compound; symmetry; system; expt.; theory; remark; result
CuPtSc; I4mm, #107; -; -; r2SCAN; -; volume per atom 16.0 Å³ per atom
wurtzite ZnTe; P63mc; Fe substituting for Zn, 5.56% Fe; -; CAM-B3LYP; -; "calculated electronic gap between occupied and empty levels 4.877 eV; net magnetic moment of the simulation cell (spin only) 4 μ_B; largest single-site spin moment (m_max) 3.490 μ_B"
ordered BaSe₀.₇₅Te₀.₂₅; Pmmm, #47; -; -; PBEsol; -; "arithmetic mean of the Voigt and Reuss shear moduli 21.34 GPa; VRH Young's modulus 53.89 GPa; Poisson's ratio (Hill) 0.263; speed of sound (longitudinal, polycrystalline) 3.595 km s⁻¹; transverse acoustic velocity v_T in polycrystalline form 2.039 km s⁻¹; θ_D from the mean sound velocity 202.6 K"
ClF₂GeRb; P2₁/m, #11; -; -; r2SCAN-L; doubtful; hole effective mass (harmonic mean over directions) 1.377 m_0
(010) Al₅Co₆Ti surface; Cmmm, #65; 18.1 Å thick film; -; LDA; -; D(E) averaged from about 0.2 eV below to about 0.2 eV above E_F 0.585 states/eV per atom
γ′-AlNi₃; Pm-3m, #221; Pb(Ni), 8.33% Pb substitution; -; PBEsol; doubtful: the average over energy may be far from the value at the Fermi level itself, and can even change the other way; D(E) averaged from about 0.4 eV below to about 0.4 eV above E_F 0.669 states/eV per atom
ordered BaSe₀.₂₅Te₀.₇₅; Pmmm, #47; Bi(Te) (site 2 of 2), 1 in every 12 substituted; -; optB88-vdW; -; "calculated max. energy gap near E_F 1.612 eV; calculated electronic gap between occupied and empty levels 0.000 eV"
Mn2GeO4; Pbam; (010) surface, 9.3 Å film; -; PBEsol; not the ground state; electron work function 4.00 eV
(10-11) Co₂Cu₂Ni surface; R-3m, #166; 6.4 Å thick film; -; r2SCAN; -; net spin moment 0.91 μ_B/atom
Ta2Co; I4/mcm; (100) surface, 6.1 Å film; bulk Ta2Co (C16, I4/mcm): band gap 0 eV (a metal, no gap); HSE06; -; calculated band gap 0.00 eV
Ga₃PSb₂; Pmm2, #25; Te(Sb) (site 3 of 3), 1 in every 8 substituted; -; HSE06; -; "calculated max. energy gap near E_F 0.477 eV; calculated electronic gap between occupied and empty levels 0.000 eV"
(10-10) InLa₃Ru surface; P6₃/mmc, #194; 6.5 Å thick film; -; PBEsol; -; surface energy 0.71 J/m²